Calculated properties

With HSE06 with independent particles, at 589 nm, we obtain for ordered Sc0.5Al0.5N (#33) (wavelength: 589) a HSE06 refractive index at 589 nm (for photon energies below the direct gap) of 2.25 and a refractive-index anisotropy Δn at 589 nm from the HSE06 electronic structure (when below the direct energy gap) of 0.045.